First-principles data

rhombohedral YOF (R-3m), interstitial C; r²SCAN (remark: this charge state isn't settled); distance from the C atom to its nearest neighbour, Y (charge -4): 2.18 Å